{"compound": "monoclinic Sn3Ge8Si", "space_group": "Cm", "system": "Ge-site C (site 8 of 8), 1 in every 24 substituted", "method": "TM", "remark": "doubtful: it includes the strain energy of another functional's geometry", "substitution energy [eV]": 2.6}
{"compound": "tetragonal YZnNiGe2", "space_group": "I-4m2", "system": "Y-site Hf, 1 in every 5 substituted", "method": "DFT-HSE06", "substitution energy [eV]": 1.7}
{"compound": "triclinic PtAgCu8Al2", "space_group": "P1", "system": "Ag-site Li, 1 in every 4 substituted", "method": "PET-OMAD-S (machine-learned potential)", "substitution energy [eV]": -0.5}
{"compound": "tetragonal Sc2Pt9Ni", "space_group": "P4/mmm", "system": "Sc-site Ta, 1 in every 4 substituted", "method": "vdW-DF2", "remark": "doubtful: it includes the strain energy of another functional's geometry", "substitution energy [eV]": 1.3}
{"compound": "orthorhombic Ba4Ti3O10", "space_group": "Fmm2", "system": "O-site H (site 2 of 4), 1 in every 20 substituted", "method": "r²SCAN+rVV10", "remark": "doubtful: it includes the strain energy of another functional's geometry", "substitution energy [eV]": 4.5}
{"compound": "InGa3N4", "space_group": "P3m1", "system": "Cd substituting for Ga (site 3 of 6), 1 in 18", "method": "DFT (LDA)", "remark": "doubtful: it includes the strain energy of another functional's geometry", "substitution energy [eV]": 3.5}
{"compound": "anti-CdI2-type Ti2O", "space_group": "P-3m1", "system": "F substituting for O, 1 in 9", "method": "r²SCAN+rVV10", "substitution energy [eV]": 2.2}
{"compound": "KLiZnO2", "space_group": "C2/m", "system": "Fe substituting for Zn, 1 in 6", "method": "DFT-r2SCAN", "substitution energy [eV]": 0.9}
{"compound": "trigonal Hf2TaSnS8", "space_group": "P3m1", "system": "Hf-site Sb (site 2 of 2), 1 in every 8 substituted", "method": "optB88-vdW", "remark": "doubtful: it includes the strain energy of another functional's geometry", "substitution energy [eV]": 5.5}
{"compound": "hexagonal Ti5Si3", "system": "Ti-site Cr (15-fold site), 1 in every 20 substituted", "method": "DFT-PBEsol", "substitution energy [eV]": 1.5}
{"compound": "GaAl3Sb4", "space_group": "P3m1", "system": "Ge substituting for Ga, 1 in 4", "method": "DFT-r2SCAN", "substitution energy [eV]": 1.2}
{"compound": "monoclinic Ca3Ga5", "space_group": "P21/m", "system": "Ga-site Zn (site 1 of 3), 1 in every 20 substituted", "method": "WC", "remark": "doubtful: it includes the strain energy of another functional's geometry", "substitution energy [eV]": 0.6}